Calculated properties

Compound  Symmetry  Case  Method  Result
TiSnSe4  P2/m  -  LDA (VWN)  D(E) averaged from about 0.2 eV below to about 0.2 eV above EF 0.310 states/eV per atom
B33 NiHf  Cmcm, No. 63  (001)-oriented surface, 8.1 Å film  PBE  D(E) averaged from about 0.2 eV below to about 0.2 eV above EF 0.870 states/eV per atom
GaNbC2  P-3m1, No. 164  (11-20)-oriented surface, 8.8 Å film  PBE  D(E) averaged from about 0.2 eV below to about 0.2 eV above EF 0.180 states/eV per atom
fcc titanium  -  (111)-oriented surface, 9.5 Å film  PBE  D(E) averaged from about 0.2 eV below to about 0.2 eV above EF 2.014 states/eV per atom
Pd2SrAs2  I4/mmm, No. 139  (100)-oriented surface, 4.4 Å film  PBEsol  D(E) averaged from about 0.2 eV below to about 0.2 eV above EF 0.420 states/eV per atom
NiPtGe2  P21/c, No. 14  (010)-oriented surface, 11.9 Å film  r2SCAN  D(E) averaged from about 0.2 eV below to about 0.2 eV above EF 0.327 states/eV per atom
B2S2Te  P-3m1, No. 164  -  PBE+D3(BJ)  D(E) averaged from about 0.2 eV below to about 0.2 eV above EF 0.284 states/eV per atom
NiRuSi2  P4/mmm, No. 123  (110)-oriented surface, 6.2 Å film  PBE  D(E) averaged from about 0.2 eV below to about 0.2 eV above EF 0.508 states/eV per atom
face-centered cubic aluminum  -  (001)-oriented surface, 18.1 Å film  r²SCAN+D3(BJ)  D(E) averaged from about 0.2 eV below to about 0.2 eV above EF 0.374 states/eV per atom
Ni2Fe3  R-3m, No. 166  (0001)-oriented surface, 12.3 Å film  PBEsol  D(E) averaged from about 0.2 eV below to about 0.2 eV above EF 1.357 states/eV per atom; spin polarisation of the electronic states near the Fermi level -76.31 %; highest spin magnetic moment among all atomic sites 3.033 μ_B
PtTiSi2  Pmn21, No. 31  (100)-oriented surface, 6.1 Å film  PBE  D(E) averaged from about 0.2 eV below to about 0.2 eV above EF 0.627 states/eV per atom
AlSrGe  P-6m2, No. 187  (11-20)-oriented surface, 6.5 Å film  PBE  D(E) averaged from about 0.2 eV below to about 0.2 eV above EF 0.381 states/eV per atom
CuSe2  Pnnm  (100) surface, 12.7 Å film  PBE+D3(BJ)  D(E) averaged from about 0.2 eV below to about 0.2 eV above EF 0.512 states/eV per atom
iridium ditelluride  -  thin film exposing the (100) face, about 10 Å thick, with S for the outermost Te  PBEsol  D(E) averaged from about 0.2 eV below to about 0.2 eV above EF 0.660 states/eV per atom
NbTaCN  R3m, No. 160  -  PBEsol  D(E) averaged from about 0.2 eV below to about 0.2 eV above EF 0.295 states/eV per atom; average Fermi velocity 7.789 10⁵ m/s
β-tin-type indium antimonide  -  (100)-oriented surface, 5.8 Å film  PW91  D(E) averaged from about 0.2 eV below to about 0.2 eV above EF 0.415 states/eV per atom
Hf2CN  P-3m1  (10-10) surface, 5.5 Å film  PBEsol  D(E) averaged from about 0.2 eV below to about 0.2 eV above EF 0.753 states/eV per atom
Pt  -  (111) film, about 12 Å thick, with Al for the outermost Pt  PBE  D(E) averaged from about 0.2 eV below to about 0.2 eV above EF 0.632 states/eV per atom
Ru2ThGe2  I4/mmm, No. 139  (100)-oriented surface, 4.2 Å film  PBEsol  D(E) averaged from about 0.2 eV below to about 0.2 eV above EF 0.867 states/eV per atom
Rh3Al  P63/mmc  -  r2SCAN  D(E) averaged from about 0.2 eV below to about 0.2 eV above EF 0.735 states/eV per atom
MoP4  C2/c  (001) surface, 5.4 Å film  PBEsol  D(E) averaged from about 0.2 eV below to about 0.2 eV above EF 0.355 states/eV per atom
fcc lithium  -  (110)-oriented surface, 10.7 Å film  LDA  D(E) averaged from about 0.2 eV below to about 0.2 eV above EF 0.533 states/eV per atom
FeB-type titanium monosilicide  -  (010)-oriented surface, 5.4 Å film  PBE  D(E) averaged from about 0.2 eV below to about 0.2 eV above EF 0.614 states/eV per atom
Nb2CN  P3m1  (11-20) surface, 8.1 Å film  r2SCAN  D(E) averaged from about 0.2 eV below to about 0.2 eV above EF 0.490 states/eV per atom
Ti4ZrN5  Immm, No. 71  (001)-oriented surface, 7.6 Å film  PBEsol  D(E) averaged from about 0.2 eV below to about 0.2 eV above EF 0.519 states/eV per atom
Li2AgSn2  I41/amd  (001) surface, 14.9 Å film  PBE+D3(BJ)  D(E) averaged from about 0.2 eV below to about 0.2 eV above EF 0.424 states/eV per atom
Ga3Pt2  -  thin film exposing the (0001) face, about 10 Å thick  r2SCAN  D(E) averaged from about 0.2 eV below to about 0.2 eV above EF 0.170 states/eV per atom
NbSc  P-6m2, No. 187  (11-20)-oriented surface, 7.7 Å film  PBEsol+SOC  D(E) averaged from about 0.2 eV below to about 0.2 eV above EF 1.582 states/eV per atom
rock-salt titanium nitride  Fm-3m, No. 225  (001)-oriented surface, 4.2 Å film  vdW-DF  D(E) averaged from about 0.2 eV below to about 0.2 eV above EF 0.497 states/eV per atom
monoclinic TiNi  -  (010)-oriented surface, 11.9 Å film  PBEsol  D(E) averaged from about 0.2 eV below to about 0.2 eV above EF 0.986 states/eV per atom
HfTi2CN2  Imm2, No. 44  (010)-oriented surface, 8.7 Å film  r2SCAN  D(E) averaged from about 0.2 eV below to about 0.2 eV above EF 0.281 states/eV per atom
Bi2Pd  I4/mmm  (100) surface, 5.0 Å film  RPBE  D(E) averaged from about 0.2 eV below to about 0.2 eV above EF 0.563 states/eV per atom